First-principles data

1. In₄GeS₄ in Pa3̄, hydrogen in an interstitial position (Hᵢ): the study of a defect (r2SCAN, against HSE06's band edges) ΔHf of the defect at EF = E_VBM + Eg/2 in its most favorable growth limit 0.68 eV
2. coesite (SiO2) in C2/c, interstitial As: the study of a defect (r2SCAN, against HSE06's band edges) ΔHf of the defect at EF = E_VBM + Eg/2 in its most favorable growth limit 6.57 eV, midgap interstitial formation energy E_form relative to the elemental phase 6.57 eV
3. Mg4Nb2O9 in P-3c1, Li on Mg's site: the study of a defect (r2SCAN, against HSE06's band edges, with one trapped carrier's self-interaction removed) ΔHf of the defect at EF = E_VBM + Eg/2 in its most favorable growth limit 0.38 eV
4. chalcopyrite AgInS2 in I-42d, Fe on In's site: the study of a defect (r2SCAN, against HSE06's band edges) ΔHf of the defect at EF = E_VBM + Eg/2 in its most favorable growth limit 0.32 eV